First-principles data

* LaCoRuSi$_{2}$ (I-4m2): r2SCAN EFG tensor eigenvalue V$_{zz}$ for La -11.7 ×10²¹ V/m², EFG asymmetry (La) 0.00, unsigned quadrupole coupling constant (QCC) of La 58.4 MHz, highest NQR transition frequency for La 12.5 MHz, EFG tensor eigenvalue V$_{zz}$ for Co -2.16 ×10²¹ V/m², EFG asymmetry (Co) 0.00
* Y$_{2}$Ru$_{2}$Si$_{2}$B (C2/m): r2SCAN EFG tensor eigenvalue V$_{zz}$ for Si 3.65 ×10²¹ V/m², EFG asymmetry (Si) 1, EFG tensor eigenvalue V$_{zz}$ for B -1.83 ×10²¹ V/m², EFG asymmetry (B) 0.44, unsigned quadrupole coupling constant (QCC) of B 1.80 MHz, highest NQR transition frequency for B 0.928 MHz
* C$_{32}$H$_{32}$N$_{6}$O$_{2}$ (P-1): r2SCAN+rVV10 EFG tensor eigenvalue V$_{zz}$ for O 15.1 ×10²¹ V/m², EFG asymmetry (O) 0.59, unsigned quadrupole coupling constant (QCC) of O 9.33 MHz, highest NQR transition frequency for O 2.64 MHz
* LaFeGa2 (Cmcm): r2SCAN EFG tensor eigenvalue V$_{zz}$ for La 9.00 ×10²¹ V/m², EFG asymmetry (La) 0.36, unsigned quadrupole coupling constant (QCC) of La 44.8 MHz, highest NQR transition frequency for La 9.48 MHz, EFG tensor eigenvalue V$_{zz}$ for Fe -3.72 ×10²¹ V/m², EFG asymmetry (Fe) 0.71
* C$_{13}$H$_{10}$Cl$_{2}$N$_{2}$PtS (P-1): r2SCAN+rVV10 EFG tensor eigenvalue V$_{zz}$ for S -20.5 ×10²¹ V/m², EFG asymmetry (S) 0.66, unsigned quadrupole coupling constant (QCC) of S 34.4 MHz, highest NQR transition frequency for S 18.4 MHz
* Sc4AsSe3 (Cmmm): r2SCAN EFG tensor eigenvalue V$_{zz}$ for As 0.32 ×10²¹ V/m², EFG asymmetry (As) 0.13, unsigned quadrupole coupling constant (QCC) of As 2.43 MHz, highest NQR transition frequency for As 1.22 MHz
* La$_{2}$Pd$_{3}$P$_{4}$ (P-4m2): r2SCAN EFG tensor eigenvalue V$_{zz}$ for La -2.39 ×10²¹ V/m², EFG asymmetry (La) 0.95, unsigned quadrupole coupling constant (QCC) of La 11.9 MHz, highest NQR transition frequency for La 2.30 MHz
* WS8Cl6 (P-1): r2SCAN+rVV10 EFG tensor eigenvalue V$_{zz}$ for W -3.15 ×10²¹ V/m², EFG asymmetry (W) 0.25
* BaSrCuGe$_{3}$ (Fmmm): r2SCAN EFG tensor eigenvalue V$_{zz}$ for Ba 4.35 ×10²¹ V/m², EFG asymmetry (Ba) 0.58, unsigned quadrupole coupling constant (QCC) of Ba 24.8 MHz, highest NQR transition frequency for Ba 13.1 MHz, EFG tensor eigenvalue V$_{zz}$ for Sr -0.56 ×10²¹ V/m², EFG asymmetry (Sr) 0.11
* Zr2AuAl2 (P4/mbm): r2SCAN EFG tensor eigenvalue V$_{zz}$ for Zr -8.86 ×10²¹ V/m², EFG asymmetry (Zr) 0.05, unsigned quadrupole coupling constant (QCC) of Zr 37.7 MHz, highest NQR transition frequency for Zr 11.3 MHz, EFG tensor eigenvalue V$_{zz}$ for Al -1.55 ×10²¹ V/m², EFG asymmetry (Al) 0.07
* Y2Ni2Pt5Cu (P4/mbm): r2SCAN EFG tensor eigenvalue V$_{zz}$ for Cu -2.83 ×10²¹ V/m², EFG asymmetry (Cu) 0.00, unsigned quadrupole coupling constant (QCC) of Cu 15.1 MHz, highest NQR transition frequency for Cu 7.54 MHz
* NiRhO2 (Pmmm): r2SCAN+U EFG tensor eigenvalue V$_{zz}$ for O -1.77 ×10²¹ V/m², EFG asymmetry (O) 0.43, unsigned quadrupole coupling constant (QCC) of O 1.10 MHz, highest NQR transition frequency for O 0.318 MHz
* KCuP$_{2}$Se$_{5}$ (P2$_{1}$/c): r2SCAN+rVV10 EFG tensor eigenvalue V$_{zz}$ for K -0.69 ×10²¹ V/m², EFG asymmetry (K) 0.43, unsigned quadrupole coupling constant (QCC) of K 1.00 MHz, highest NQR transition frequency for K 0.516 MHz, EFG tensor eigenvalue V$_{zz}$ for Cu 1.72 ×10²¹ V/m², EFG asymmetry (Cu) 0.92
* Dy$_{5}$Ni$_{2}$In$_{4}$ (Pbam): r2SCAN EFG tensor eigenvalue V$_{zz}$ for Ni 5.95 ×10²¹ V/m², EFG asymmetry (Ni) 0.38, unsigned quadrupole coupling constant (QCC) of Ni 23.3 MHz, highest NQR transition frequency for Ni 11.9 MHz
* Na3Ce2VSe6 (C2/m): r2SCAN+rVV10 EFG tensor eigenvalue V$_{zz}$ for V -1.48 ×10²¹ V/m², EFG asymmetry (V) 0.13, unsigned quadrupole coupling constant (QCC) of V 1.87 MHz, highest NQR transition frequency for V 0.399 MHz
* Pd$_{2}$Zn (P-3m1): r2SCAN EFG tensor eigenvalue V$_{zz}$ for Zn 1.18 ×10²¹ V/m², EFG asymmetry (Zn) 0.00, unsigned quadrupole coupling constant (QCC) of Zn 3.49 MHz, highest NQR transition frequency for Zn 1.05 MHz
* CaCe$_{2}$S$_{2}$F$_{4}$ (I4/mmm): r2SCAN EFG tensor eigenvalue V$_{zz}$ for Ca 0.36 ×10²¹ V/m², EFG asymmetry (Ca) 0.21, unsigned quadrupole coupling constant (QCC) of Ca 0.360 MHz, highest NQR transition frequency for Ca 0.077 MHz, EFG tensor eigenvalue V$_{zz}$ for S -2.17 ×10²¹ V/m², EFG asymmetry (S) 0.10
* Zr4Nb2Au3C3 (C2/c): r2SCAN EFG tensor eigenvalue V$_{zz}$ for Nb 3.38 ×10²¹ V/m², EFG asymmetry (Nb) 0.08, unsigned quadrupole coupling constant (QCC) of Nb 26.2 MHz, highest NQR transition frequency for Nb 4.36 MHz
* LaAu$_{2}$(SO$_{4}$)$_{4}$ (C2/m): r2SCAN EFG tensor eigenvalue V$_{zz}$ for La 1.51 ×10²¹ V/m², EFG asymmetry (La) 0.77, unsigned quadrupole coupling constant (QCC) of La 7.54 MHz, highest NQR transition frequency for La 1.51 MHz, EFG tensor eigenvalue V$_{zz}$ for S 2.91 ×10²¹ V/m², EFG asymmetry (S) 0.43
* Cu$_{2}$ZnGeTe$_{3}$S (Cm): r2SCAN+rVV10 EFG tensor eigenvalue V$_{zz}$ for Cu -1.95 ×10²¹ V/m², EFG asymmetry (Cu) 0.35, unsigned quadrupole coupling constant (QCC) of Cu 10.4 MHz, highest NQR transition frequency for Cu 5.28 MHz, EFG tensor eigenvalue V$_{zz}$ for Zn 1.61 ×10²¹ V/m², EFG asymmetry (Zn) 0.48
* PtTiF$_{6}$ (C2/m): r2SCAN+rVV10 EFG tensor eigenvalue V$_{zz}$ for Ti -11.3 ×10²¹ V/m², EFG asymmetry (Ti) 0.08, unsigned quadrupole coupling constant (QCC) of Ti 67.7 MHz, highest NQR transition frequency for Ti 14.5 MHz
* Sr$_{3}$Pd$_{2}$Au$_{2}$Si$_{4}$ (Immm): r2SCAN EFG tensor eigenvalue V$_{zz}$ for Pd 6.48 ×10²¹ V/m², EFG asymmetry (Pd) 0.02, unsigned quadrupole coupling constant (QCC) of Pd 103 MHz, highest NQR transition frequency for Pd 31.0 MHz
* CsMgI3 (P63/mmc): r2SCAN+rVV10 EFG tensor eigenvalue V$_{zz}$ for Cs 2.57 ×10²¹ V/m², EFG asymmetry (Cs) 0.00, unsigned quadrupole coupling constant (QCC) of Cs 0.213 MHz, highest NQR transition frequency for Cs 0.046 MHz, EFG tensor eigenvalue V$_{zz}$ for Mg -0.083 ×10²¹ V/m², EFG asymmetry (Mg) 0.00
* Mg$_{3}$CoPt$_{12}$ (P4/mmm): r2SCAN EFG tensor eigenvalue V$_{zz}$ for Co -2.46 ×10²¹ V/m², EFG asymmetry (Co) 0.00, unsigned quadrupole coupling constant (QCC) of Co 25.0 MHz, highest NQR transition frequency for Co 5.36 MHz